First-principles data

Task: estimate the r²SCAN+rVV10//rev-vdW-DF2 result for MoN(CO)2* → MoN(CO)* + CO* on the Mo/N-terminated β-Mo2N(001) surface (remark: the same calculation in rev-vdW-DF2 missed its lab check; the barrier may be far too high, as the path may not begin at the reactant's lowest pose; the saddle is mainly another motion than the bond's breaking).
Answer: energy barrier for the surface reaction from the adsorbed initial state 0.74 eV